Calculated properties

C12H16Te2 (space group P21)
functional: r2SCAN+rVV10
calculated min. direct gap (incl. SOC): 3.06 eV